Calculated properties

- a-GaZnO (Ga:Zn = 2:1), O atom (bonded to 2 Ga and 1 Zn; 3.08 Å from the defect) at an O vacancy (charge 0; the missing O was bonded to 3 Ga; nearest metals Ga at 1.5 Å, Ga at 1.9 Å, Ga at 2.2 Å, Ga at 3.1 Å and Zn at 3.4 Å): r²SCAN (remark: not checked against measurements; a learned potential made the glass; includes a lasting rearrangement of the glass; with the core hole its sign may differ) initial-state O 1s binding-energy shift (relative to its element's mean in the defect-free film) -0.36 eV, initial-state O 1s binding-energy shift (relative to the same atom without the defect) -0.41 eV
- wurtzite ZnO(10-10) fluorinated to 11.9 F/nm², Cl atom (bonded to 2 Zn of the surface) of reacted AlCl3 (split into AlCl2 (on F and O) and Cl (on Zn)), adsorbed at an areal density of 0.75/nm²: HSE06 ΔSCF on r2SCAN+rVV10 geometries (remark: its lab check passed, but had no case like this; the surface is metastable, as it has a lower form; other products may be lower) core-level Cl 2p3/2 binding energy (from the vacuum level of the adsorbate-free surface, calibrated to one measured line) 205.69 eV
- SiO$_2$ on Si$_{0.75}$Ge$_{0.25}$(001) pseudomorphic to Si, O vacancy (charge 0; 5.6 Å into the amorphous SiO2 from the interface; nearest its centre are Si at 1.3 Å, Si at 1.3 Å and O at 2.3 Å) in a stack: PBEsol on HSE06 geometries (remark: atoms' shifts narrowly missed their lab check; one small model of the interface; the alloy is an ordered stand-in) initial-state Si 2p binding-energy shift caused by the defect (mean over 2 atoms 1.3 Å from the defect's centre) -0.03 eV, initial-state O 1s binding-energy shift caused by the defect (mean over 2 atoms 2.3 Å from the defect's centre) 0.14 eV, initial-state O 1s binding-energy shift caused by the defect (one atom 2.4 Å from the defect's centre) 0.10 eV, initial-state O 1s binding-energy shift caused by the defect (mean over 3 atoms 2.5 Å from the defect's centre) 0.03 eV, initial-state Si 2p binding-energy shift caused by the defect (one atom 3.7 Å from the defect's centre) 0.16 eV, initial-state O 1s binding-energy shift caused by the defect (one atom 3.7 Å from the defect's centre) 0.05 eV
- bare (110) surface of RuAl, ordered monolayer of the thiol C8H18S (R-SH → RS* + ½ H2, R = octyl): optB88-vdW on rev-vdW-DF2 geometries (remark: not checked against measurements; r2SCAN+rVV10's magnetism here may be an artefact; a small difference, which magnifies errors) reaction energy per added molecule (on going from 3.19 to 3.99 per nm², negative if favourable) -3.1 eV, reaction energy per added molecule (on going from 3.99 to 5.32 per nm², negative if favourable) -2.2 eV
- In/Nb-substituted CaTiO$_3$ in the perovskite structure (1 Ti-site In and 1 Ti-site Nb per 8 f.u.), lowest-energy configuration found, zero stress, space group P1, pseudocubic axes a ≤ b ≤ c, single-domain response at 0 K and constant strain: GGA-PBEsol (remark: the same calculation in r2SCAN+rVV10 missed its lab check; the cell is polar, so this may be a frozen ferroelectric's response; r2SCAN+rVV10 overestimates undoped CaTiO3's permittivity) lowest principal static permittivity 81.3, middle principal static permittivity 118, highest principal static permittivity 221
- 4H-silicon carbide, substitutional Mg impurity at the Si site neighboring a substitutional P impurity at the C site (MgSi–PC), 4H polytype, charge +1, nearly C3v symmetry, local vibrational mode: the 3rd highest of 3, mostly of atoms other than the defect's Mg, 2-fold degenerate, in a phonon gap: RPBE at r2SCAN's lattice (remark: its lab check passed, but had no case like this; the ground state's spin is unsure) harmonic wavenumber (96-site cell, one k-point) 650 cm-1
- bare Pt(111) slab, one impact of a neutral 4 eV Xe atom, θ$_i$ = 45° from the normal, impact parameters b$_1$ = 1.61 Å and b$_2$ = 0.84 Å (both top-layer Pt), T$_s$ = 0 K, depth = 0 at the topmost host atom, negative above: r2SCAN molecular dynamics (remark: one trajectory, not a mean) gain in potential energy (at 1.3 fs) -0.06 eV, gain in potential energy (at 27.2 fs) -0.09 eV, gain in potential energy (at 53.7 fs) -0.11 eV, gain in potential energy (at 80.1 fs) -0.06 eV, gain in potential energy (at 107.1 fs) 0.31 eV, gain in potential energy (at 130.4 fs) 1.36 eV
- Si-O bond-breaking step in wet etching of Zr silicate by aqueous HF$_2$⁻ (cluster model SiF$_3$-OZr(OH)$_3$), 3 extra explicit H2O, [etchant] = 1 M, associative pathway: PBE0-D3(BJ)/SMD//B3LYP-D4 (remark: this method missed its lab check; includes the metal's uptake of water; the metal may hold too few waters; forms with a further bridge, which can be much lower, were left out) Gibbs energy of the third intermediate relative to the separated reactants (adduct, 25 °C) -61.4 kJ/mol, Gibbs energy of the fourth transition state relative to the separated reactants (Si-O breaks, 25 °C) -9.8 kJ/mol, Gibbs energy of the product complex relative to the separated reactants (25 °C) -27.7 kJ/mol
- 2H-tungsten diselenide (P6$_3$/mmc, no. 194), substitutional O impurity at the Se site neighboring a substitutional P impurity at the Se site (OSe–PSe), 2H polytype, at the measured lattice, charge -1, C3v symmetry, local vibrational mode: the 2nd highest of 5, 2-fold degenerate: r²SCAN isotope shift of the harmonic wavenumber (¹⁸O in place of ¹⁶O at the defect's O) -26.1 cm-1
- aluminum nitride, substitutional Be impurity at the Al site neighboring a substitutional Mg impurity at the Al site (BeAl–MgAl), charge -1, spin 1/2, about Cs symmetry, nucleus: N with 3 Al at 1.84 to 1.87 Å and 1 Mg at 2.01 Å, 3.38 Å from the atom with the most spin, mean of 2 alike: HSE principal ¹⁴N hyperfine value (smallest in size) 0.02 MHz, principal ¹⁴N hyperfine value (middle in size) 0.02 MHz, principal ¹⁴N hyperfine value (largest in size) 4.55 MHz, core-polarization part of the isotropic ¹⁴N hyperfine coupling -1.40 MHz
- Bi(C$_2$H$_3$O$_2$)$_2$(H$_2$O)$_5$⁺ (aq), distorted dodecahedral, singlet, ligand bound by 3 carboxyl O; ligand, in any protonation state: acetate: ωB97M-V/SMD//B3LYP-D4 with no outer waters intrinsic atomic orbital charge on Bi 1.77 e, mean intrinsic atomic orbital charge per acetate ligand -0.61 e, mean intrinsic atomic orbital charge per water ligand 0.09 e, intrinsic atomic orbital charge on the most positive H 0.427 e
- fully OH-functionalized Si(111), one OH per top-layer atom, Cl atom (no bond to the surface; accepting 3 H bonds from O) of reacted ZrCl4 (split into Cl3Zr (on O) and Cl (with no bond to the surface)), adsorbed at an areal density of 0.87/nm²: r2SCAN ΔSCF on r2SCAN+rVV10 geometries (remark: not checked against measurements; an idealized termination; other products may be lower) core-level Cl 2p3/2 binding-energy shift (relative to Cl bonded to Zr in gaseous ZrCl4) -3.91 eV, initial-state part of the Cl 2p3/2 shift (relative to Cl bonded to Zr in gaseous ZrCl4) -2.57 eV, final-state (screening) part of the Cl 2p3/2 shift (relative to Cl bonded to Zr in gaseous ZrCl4) -1.34 eV
- amorphous In-Ga oxide (In:Ga = 1:5), In atom (bonded to 5 O; to 6 O without the defect; 2.19 Å from the defect) at an O vacancy (charge 0; the missing O was bonded to 1 In and 2 Ga; nearest metals Ga at 1.5 Å, Ga at 1.7 Å, In at 2.2 Å, Ga at 3.5 Å and Ga at 3.6 Å): r²SCAN (remark: such values missed their lab check, which had only other elements; a learned potential made the glass) quadrupole coupling C_Q of ¹¹⁵In -185 MHz, field-gradient asymmetry η 0.35
- amorphous In-Zn oxide (In:Zn = 1:3), O atom (bonded to 4 Zn; 2.67 Å from the defect) at interstitial H (charge -1; as a hydroxyl; nearest metals Zn at 2.4 Å, Zn at 2.7 Å, Zn at 2.7 Å, In at 2.8 Å and In at 2.9 Å): HSE06 on r2SCAN geometries (remark: such values missed their lab check; a learned potential made the glass; it may ionize in a larger cell; metals trap two of the electrons, and in HSE06 such forms are almost never as stable as charge +1; includes a lasting rearrangement of the glass) quadrupole coupling C_Q of ¹⁷O -1.94 MHz
- aqueous conversion of [Cu(C6H18N4)]⁺ (roughly tetrahedral, singlet, ligand bound by 4 amine N) to [Cu(C6H18N4)(H2O)]⁺ (tetrahedral, singlet, ligand bound by 3 amine N), balanced by liquid water; ligand, in any protonation state: triethylenetetramine: ωB97M-V/SMD//B3LYP-D4 with no outer waters (remark: not checked against measurements) standard Gibbs energy change at 25 °C 35.0 kJ/mol
- gaseous SiClBrI2, name: bromochlorodiiodosilane: binary-encounter-Bethe (BEB) theory on G0W0 levels//ωB97X-D3(BJ) (remark: not checked against measurements) total electron-impact ionization cross section at 10 eV 0.0126 Å², total electron-impact ionization cross section at 12 eV 1.42 Å², total electron-impact ionization cross section at 15 eV 5.07 Å², total electron-impact ionization cross section at 20 eV 10.6 Å², total electron-impact ionization cross section at 30 eV 17.1 Å², total electron-impact ionization cross section at 50 eV 21.0 Å²
- cubic titanium mononitride (Fm-3m, no. 225), ruthenium atoms randomly occupying titanium lattice sites, Ti-site fraction 6%, overall site fraction 2.9/100: GGA-PBEsol shortest distance from Ru to the nearest Ru 3.11 Å, shortest distance from Ru to the nearest Ti 2.80 Å, shortest distance from Ru to the nearest N 2.09 Å, shortest distance from Ti to the nearest Ti 2.87 Å, shortest distance from Ti to the nearest N 2.01 Å, shortest distance from N to the nearest N 2.87 Å
- regular Si-Si bond with added NH near the interface of SiO2 on Si(001), in the amorphous SiO$_2$, 0.2 Å away from interface 2: r²SCAN (remark: one site in one model; this method missed its lab check) N-H bond length (charge state 0) 1.013 Å, harmonic N-H stretch wavenumber (charge state 0) 3509 cm-1, anharmonic N-H stretch wavenumber (charge state 0) 3354 cm-1, harmonic N-D stretch wavenumber (charge state 0) 2564 cm-1, anharmonic N-D stretch wavenumber (charge state 0) 2481 cm-1
- adsorbed F adatom on a free-standing single puckered layer of GeSe: HSE (remark: not checked against measurements) formation energy when neutral (from F2 gas) -2.31 eV
- trigonal tungsten semicarbide (P-31m, no. 162), Rh diffusion via vacancies, substituting for W, as a complex with a vacant W site: RPBE on r2SCAN geometries (remark: not checked against measurements; activation energies built on it missed their lab check) migration barrier (along [001]) 2.99 eV, upper bound on the migration barrier (in all three dimensions) 3.24 eV, top of the highest hop in which the guest moves (above the lowest guest-vacancy pair) 1.88 eV
- AlAs (F-43m), in shear on (001) along [100], other stresses relaxed: r²SCAN strain energy (at 21% shear strain) 180.4 meV/atom, strain energy (at 24.5% shear strain) 242.7 meV/atom, strain energy (at 28% shear strain) 310.7 meV/atom, strain energy (at 31.5% shear strain) 384.3 meV/atom, strain energy (at 35% shear strain) 458.4 meV/atom, strain energy (at 38.5% shear strain) 557.0 meV/atom
- ferroelectric LN, substitutional Rh impurity at the Nb site (RhNb): r²SCAN Bader charge of the Rh atom (defect charge +2) 2.06 e, Bader charge of the Rh atom (defect charge +1) 2.03 e, Bader charge of the Rh atom (defect charge 0) 1.90 e, Bader charge of the Rh atom (defect charge -1) 1.72 e, Bader charge of the Rh atom (defect charge -2) 1.50 e, Bader charge of the Rh atom (defect charge -3) 1.34 e
- the aqueous oxidation of the In-As bond of In(OH)2(H2O)-AsH2 (a cluster model of InAs) by H2O2, 6 further explicit waters, etchant at 1 mol/L, multistep oxidation: PBE0-D3(BJ)/SMD//B3LYP-D4 (remark: this method missed its lab check; includes the metal's uptake of water; the metal may hold too few waters) Gibbs energy of the reactant complex relative to the separated reactants (25 °C) -28.9 kJ/mol, Gibbs energy of the first transition state relative to the separated reactants (In-O forms and 2 H transfers, 25 °C) 12.7 kJ/mol, Gibbs energy of the intermediate relative to the separated reactants (with the bond whole and a new group other than water on the metal, 25 °C) -16.3 kJ/mol, Gibbs energy of the second transition state relative to the separated reactants (As-O forms, In-As breaks, O-O breaks and H transfer, 25 °C) 86.0 kJ/mol, Gibbs energy of the product complex relative to the separated reactants (25 °C) -270.5 kJ/mol
- Y/Nb co-substituted Pca2₁ ZrO$_2$ (Y on 6.25% of cation sites, Nb on 6.25% of cation sites), film orientation (001), biaxial strain +2%, one Zr$_{28}$Y$_2$Nb$_2$O$_{64}$ SQS, switching path: uniform, via Pbcm, oxygen through the cation planes: GGA-PBEsol (remark: not checked against measurements) switching barrier 138.0 meV per formula unit, energy of the reversed state relative to the start, with the dopants left in place 0.4 meV per formula unit, spontaneous polarization (half the charge switched along c) 70.4 μC/cm²